Computed values

Q: What does r2SCAN+rVV10 give for 119Sn Mössbauer spectroscopy of Sn2SrSe4 [Pnma, #62]?
A: The average isomer shift relative to CaSnO3 or SnO2 is 2.76 mm/s.